{"formula": "silicon (Si)", "case": "Pt substitutional, charge -1, spin 1/2, about C1 symmetry, nucleus: Si with 1 Pt at 2.31 Å and 3 Si at 2.31 to 2.41 Å, 2.31 Å from the atom with the most spin", "xc": "DD-PBE0 on HSE06 geometries", "remark": "not the lowest state that a search found; the ground state is unsure", "atomic spin population (Voronoi partitioning) [electrons]": 0.009}
{"formula": "α-cristobalite SiO2(101) with 2.4 OSiMe3 and 2.4 OH per nm²", "case": "B atom (in BCl2; bonded to 2 Cl, and to C of the surface) of reacted BCl3 (split into CH3BCl2 (with CH3 from the slab, with no bond to the surface) and Cl (on Si)), coverage 0.61 per nm²", "xc": "HSE06 ΔSCF on r2SCAN+rVV10 geometries", "remark": "not checked against measurements; one of several forms of this termination; other products may be lower; less sure, as electrons probably drifted into a level that the hole pulls down", "ΔEB(B 1s) relative to B bound to 3 Cl in BCl3(g) [eV]": -2.65}
{"formula": "gaseous In(SiH3)2⁻", "case": "singlet, anion of: bis(silyl)indium", "xc": "ωB97X-D3(BJ)", "zero-point vibrational energy (ZPVE) [eV]": 1.252}
{"formula": "carbon (C)", "sg": "#227", "case": "vanadium substitutional, charge state -1, 2 unpaired electrons, free-carrier scattering neglected", "xc": "PBEsol (partly with r2SCAN force constants) + T-matrix and Boltzmann transport", "remark": "the same calculation in r2SCAN missed its lab check on dopants that give free carriers; leaves out scattering by the defect's spin or reorientation; rough, as it's largely extrapolated to long waves; from a small supercell, whose images affect the defect strongly", "300 K lattice thermal conductivity at a defect density of 1E21 cm-3 [W/(m K)]": 163}
{"formula": "gas-phase reaction AlMe2(OEt) → AlMe2(OH) + C2H4", "xc": "r2SCAN-D4//PBE0-D3(BJ)", "remark": "not checked against measurements", "molar enthalpy of reaction, Δ_rH_m, at 298 K [kJ/mol]": 58.2}
{"formula": "gaseous PCl", "case": "name: phosphorus monochloride", "xc": "binary-encounter-Bethe (BEB) theory on Hartree-Fock orbitals with an ωB97M-V threshold", "remark": "not checked against measurements", "electron-impact TICS at 10 eV [Å²]": 0.175, "electron-impact TICS at 12 eV [Å²]": 0.609, "electron-impact TICS at 15 eV [Å²]": 1.47, "electron-impact TICS at 20 eV [Å²]": 3.19, "electron-impact TICS at 30 eV [Å²]": 5.31, "electron-impact TICS at 50 eV [Å²]": 6.74}
{"formula": "gas-phase dissociative ionization e⁻ + TaF5(OMe2) → TaF5 + Me2O⁺ + 2 e⁻", "xc": "ωB97M-V//ωB97X-D3(BJ)", "remark": "not checked against measurements", "Eth (thermochemical, 0 K) [eV]": 10.88}
{"formula": "germanium (Ge)", "sg": "#227", "case": "In_Ge at the ESF on the (111) plane, q = 0, impurity together with the carrier it contributes, as at high dopant concentration", "xc": "PBEsol on rescaled r2SCAN geometries (VASP)", "remark": "not checked against measurements", "ΔE_seg (site adjacent to the fault plane, nearest position, negative = segregation favored) [eV]": -0.025, "minimum segregation energy among sites near the fault, negative if attractive [eV]": -0.045}
{"formula": "gas-phase reaction B(OEt)3 + H2S → B(OEt)2(SH) + EtOH", "xc": "CCSD(T)//PBE0-D3(BJ)", "remark": "not checked against measurements; the barrier from the reactants' complex may be much higher", "one-step enthalpic barrier at 298 K, measured from the isolated reactants [kJ/mol]": 119.9}
{"formula": "single gas-phase pair of neutral B and Bi atoms", "case": "lowest-lying state found, unrestricted orbitals", "xc": "scalar-relativistic CCSD(T)", "remark": "unlike r2SCAN's", "net number of unpaired electrons at 1.8 Å": 0.00}
{"formula": "gaseous InOCl", "case": "name: chlorooxoindium", "xc": "ωB97M-V//ωB97X-D3(BJ)", "E(cation//cation) − E(cation//neutral) [eV]": -0.22, "ΔE for anion relaxation from the neutral equilibrium structure [eV]": -1.11}
{"formula": "the reaction SiH3F* → SiH2F* + H* on Si-terminated C49-TiSi2(021) (axes a < c < b)", "xc": "harmonic transition-state theory on rev-vdW-DF2", "remark": "this method missed its lab check on barriers", "lg(k_fwd/s⁻¹) at 200 °C": 11.4, "lg(k_fwd/s⁻¹) at 300 °C": 11.6, "lg(k_fwd/s⁻¹) at 400 °C": 11.7, "300 °C reverse rate constant per site at unit coverages, log10(k/s⁻¹)": 3.9, "log10 of the reactive sticking coefficient at 300 °C": -1.2}
{"formula": "gas-phase insertion pathway from SiH(CH3)3 + SiH2 to CH3Si(CH3)2SiH3", "xc": "CCSD(T)//ωB97X-D3(BJ)", "H(products) − H(reactants) at 298 K [kJ/mol]": -220.4}
{"formula": "wurtzite-type GaN with calcium substituted on 25% and tin on 25% of the cation sites", "case": "relaxed lattice parameters and positions (zero stress), one Ga24Ca12Sn12N48 SQS, no configurational averaging", "xc": "r2SCAN+rVV10", "remark": "the gap is narrow, which makes responses unsure", "mean in-plane Born effective charge of N (plane normal to c) [e]": -2.71, "mean Z*zz of N (z ∥ c) [e]": -2.81}
{"formula": "Ir", "sg": "Fm-3m", "case": "slip by 1/6[11-2] on (111)", "xc": "RPBE on r2SCAN geometries", "remark": "not checked against measurements", "unstable SFE with out-of-plane relaxation only [mJ/m²]": 642, "GSFE at full slip (normal relaxation only) [mJ/m²]": 358}
{"formula": "hydroxylated monoclinic HfO2(-111), with 2.3 terminal OH and 2.3 bridging OH per nm²", "case": "N atom (bonded to 2 C and Hf) of intact adsorbed Hf(NEtMe)4, coverage 0.76 per nm²", "xc": "r2SCAN ΔSCF on r2SCAN+rVV10 geometries", "remark": "not checked against measurements", "N 1s CLS (reference: N bound to 2 C and 1 Hf in gas-phase TEMAHf) [eV]": -0.44, "initial-state contribution to the N 1s core-level shift relative to N bonded to 2 C and Hf in gas-phase Hf(NEtMe)4 [eV]": 0.50, "contribution of final-state effects to the N 1s XPS shift relative to nitrogen bonded to 2 C and Hf in gaseous tetrakis(ethylmethylamido)hafnium [eV]": -0.94}
{"formula": "transition state 1 in the aqueous-phase Ga–N scission of the GaN model cluster GaCl2(H2O)-NH2 by HF", "case": "3 further explicit waters, etchant at 1 mol/L, a path on which the metal first binds the new group; at this point: Ga-F forms and H transfer", "xc": "B3LYP-D4/C-PCM", "interatomic distance r(Ga-N) for the bond to the departing group [Å]": 2.005, "imaginary frequency magnitude [cm^-1]": 139, "d(Ga–F) of the forming bond [Å]": 2.235, "angle of the bond being formed to the leaving-group bond [degrees]": 80}
{"formula": "AbBcBbA BcCaCcB-stacked bilayer MoSi2N4 with parallel layer orientation", "case": "stacking listed bottom to top, anions in uppercase, under an out-of-plane electric field D/ε0, positive pointing up, fixed atomic positions", "xc": "HSE06 on r2SCAN+rVV10 geometries", "remark": "not checked against measurements", "αzz/ε_0 (out-of-plane electronic polarizability per area, from the slope of potential step vs. field) [Å]": 15.21}
{"formula": "an adlayer of OH on Si-terminated hexagonal MoSi2(10-11)", "case": "1.07 nm² cell", "xc": "RPBE//rev-vdW-DF2", "remark": "not checked against measurements; lies above a mixture of thinner and denser layers in rev-vdW-DF2", "ΔEf per adsorbate at 5.6 nm^-2 vs. H2O(g) and H2(g), mean [eV]": -0.62}
{"formula": "wurtzite Al0.75Sc0.25N doped with 12.5% Y on the cation sites", "case": "zero stress, single Al30Sc12Y6N48 SQS, homogeneous polarization switching via the nonpolar h-BN-like phase", "xc": "PBEsol", "remark": "not checked against measurements", "switching barrier Eb [meV per formula unit]": 80.1, "energy of the switched state referenced to the as-built state, dopants staying on the same sites [meV per formula unit]": 8.0}
{"formula": "SiCl4 adsorbed on the clean m-ZrO2(001) surface", "case": "molecular adsorption, coverage 0.93 nm⁻²", "xc": "r2SCAN+rVV10", "remark": "not checked against measurements; the surface is metastable, as it has a lower form; at best metastable, as a reacted form is lower in r2SCAN+rVV10", "adsorption energy (negative if bound) [eV]": -1.77}
{"formula": "elemental silver (Ag)", "sg": "#225", "case": "Mn_Ag at the ISF on the (111) plane", "xc": "PBEsol on r2SCAN geometries", "remark": "not checked against measurements", "ΔE_seg (site adjacent to the fault plane, nearest position, negative = segregation favored) [eV]": 0.009}
{"formula": "dissociation of an isolated WS3 molecule into WS2 and S⁻ upon capture of a free electron", "xc": "ωB97M-V//ωB97X-D3(BJ)", "remark": "not checked against measurements; a ground state's spin is unsure", "Eth (thermochemical, 0 K) [eV]": 2.48}
{"formula": "gallium(III) nitride (GaN)", "case": "Li incorporated on the Ga sublattice, charge +1, spin 3/2, about Cs symmetry, nucleus: Ga with 4 N at 1.93 to 1.95 Å, 1.95 Å from the atom with the most spin", "xc": "HSE06", "remark": "a lower, rearranged state exists; the ground state is unsure; the isotropic part lacks core polarization", "smallest-magnitude principal value of the ⁶⁹Ga hyperfine tensor [MHz]": -31.0, "middle principal value of A(⁶⁹Ga) by magnitude [MHz]": -32.0, "gallium-69 hyperfine parameter along the principal axis of strongest coupling [MHz]": -32.2}